First-principles data

CoNiSi (#62); r2SCAN, Reuss's bound at 300 K; bulk modulus (Reuss bound) at 300 K calculated with r²SCAN: 197.1 GPa